DFT results

We ran ωB97X-D3(BJ) on the reactant complex of the gas-phase protolysis Ta((CH3)3CN)(N(CH3)2)3 + CH3CH(CH3)OH → Ta(CH3CH(CH3)O)((CH3)3CN)(N(CH3)2)2 + HN(CH3)2 (2S+1 = 1) and found that its relative entropy at 298 K and 1 bar (vs. separated reactants) is -176.1 J/(mol K) and its Σq_Hirshfeld (atoms of reactant 1) is 0.05 e. When the exit-channel complex of the gas-phase AlH(CH$_3$)$_2$ + TiCl$_4$ → AlH(CH$_3$)Cl + Ti(CH$_3$)Cl$_3$ ligand exchange (2S+1 = 1) is calculated with ωB97X-D3(BJ), the relative entropy at 298 K and 1 bar (vs. separated reactants) is -167.7 J/(mol K), the Al–Ti bond length (additional bond between the reactants) is 2.76 Å, the Mayer bond order for the additional inter-reactant Al-Ti bond is 0.26, the Al–Cl bond length (additional bond between the reactants) is 2.19 Å, the Mayer bond order for the additional inter-reactant Al-Cl bond is 0.82 and the H–Ti bond length (additional bond between the reactants) is 1.91 Å. When the reactant complex of the gas-phase protolysis Hf(N(CH3)2)3Cp + N2H4 → Hf(N(CH3)2)3(NH2NH) + CpH (2S+1 = 1) is calculated with ωB97X-D3(BJ), the relative entropy at 298 K and 1 bar (vs. separated reactants) is -187.5 J/(mol K) and the Σq_Hirshfeld (atoms of reactant 1) is -0.16 e. We ran ωB97X-D3(BJ) on the product complex of the gas-phase ligand exchange SiH(N(CH3)2)3 + Al(CH3)3 → SiH(CH3)(N(CH3)2)2 + Al(N(CH3)2)(CH3)2 (2S+1 = 1) and found that its relative entropy at 298 K and 1 bar (vs. separated reactants) is -211.2 J/(mol K), its N–Al bond length (additional bond between the reactants) is 2.07 Å, its Mayer bond order for the additional inter-reactant N-Al bond is 0.44 and its Σq_Hirshfeld (atoms of reactant 1) is 0.11 e. We ran ωB97X-D3(BJ) on the reactant complex of the gas-phase ligand exchange WH2F4 + BH3 → WH3F3 + BH2F (singlet) and found that its relative entropy at 298 K and 1 bar (vs. separated reactants) is -147.5 J/(mol K), its W–B bond length (additional bond between the reactants) is 2.38 Å, its Mayer bond order for the additional inter-reactant W-B bond is 0.46, its H–B bond length (additional bond between the reactants) is 1.35 Å, its Mayer bond order for the additional inter-reactant H-B bond is 0.39 and its Σq_Hirshfeld (atoms of reactant 1) is 0.10 e. When the reactant complex of the gas-phase protolysis Cu(hfac)(cod) + HCl → Cu(cod)Cl + Hhfac (singlet; Hhfac: hexafluoroacetylacetone (enol), cod: 1,5-cyclooctadiene, hfac: hexafluoroacetylacetonate) is calculated with ωB97X-D3(BJ), the relative entropy at 298 K and 1 bar (vs. separated reactants) is -129.9 J/(mol K) and the Σq_Hirshfeld (atoms of reactant 1) is 0.06 e. We ran ωB97X-D3(BJ) on the product complex of the gas-phase ligand exchange MoF5 + BCl3 → MoClF4 + BCl2F (doublet) and found that its relative entropy at 298 K and 1 bar (vs. separated reactants) is -157.4 J/(mol K), its Σq_Hirshfeld (atoms of reactant 1) is 0.03 e and its net spin population on the first reactant fragment is 0.92. We ran ωB97X-D3(BJ) on the product complex of the gas-phase ligand exchange Rh(Me-amd)(CO)2 + Si2H6 → RhH(CO)2 + CH3NC(CH3)N(CH3)SiH2SiH3 (singlet; Me-amd: N,N'-dimethylacetamidinate) and found that its relative entropy at 298 K and 1 bar (vs. separated reactants) is -164.3 J/(mol K), its Rh–Si bond length (additional bond between the reactants) is 2.44 Å, its Mayer bond order for the additional inter-reactant Rh-Si bond is 0.50, its Rh–H bond length (additional bond between the reactants) is 1.73 Å, its Mayer bond order for the additional inter-reactant Rh-H bond is 0.39 and its Σq_Hirshfeld (atoms of reactant 1) is 0.09 e. When the reactant complex of the gas-phase protolysis WHCp2(OH) + H2O → WCp2(OH)2 + H2 (2S+1 = 1) is calculated with ωB97X-D3(BJ), the relative entropy at 298 K and 1 bar (vs. separated reactants) is -125.3 J/(mol K) and the Σq_Hirshfeld (atoms of reactant 1) is 0.11 e. We ran ωB97X-D3(BJ) on the reactant complex of the gas-phase abstraction Ir(EtCp)(CO)2 + Cl → Ir(cyclo[C(CHCH3)CHCHCHCH])(CO)2 + HCl (multiplicity = 2) and found that its relative entropy at 298 K and 1 bar (vs. separated reactants) is -121.9 J/(mol K), its Ir–Cl bond length (additional bond between the reactants) is 2.66 Å, its Mayer bond order for the additional inter-reactant Ir-Cl bond is 0.57, its Σq_Hirshfeld (atoms of reactant 1) is 0.40 e and its net spin population on the first reactant fragment is 0.70. We ran ωB97X-D3(BJ) on the reactant complex of the gas-phase protolysis Ni(EtCp)2 + N2H4 → Ni(NH2NH)(EtCp) + EtCpH (triplet; EtCpH: 1-ethylcyclopentadiene) and found that its relative entropy at 298 K and 1 bar (vs. separated reactants) is -141.7 J/(mol K), its Σq_Hirshfeld (atoms of reactant 1) is -0.01 e and its net spin population on the first reactant fragment is 2.00. When the pre-reaction complex of the gas-phase ligand exchange Ta(C$_2$H$_5$)(CH$_3$)$_3$Cl + Zn(C$_2$H$_5$)$_2$ → Ta(C$_2$H$_5$)$_2$(CH$_3$)$_3$ + Zn(C$_2$H$_5$)Cl (2S+1 = 1) is calculated with ωB97X-D3(BJ), the relative entropy at 298 K and 1 bar (vs. separated reactants) is -198.5 J/(mol K) and the Σq_Hirshfeld (atoms of reactant 1) is 0.10 e.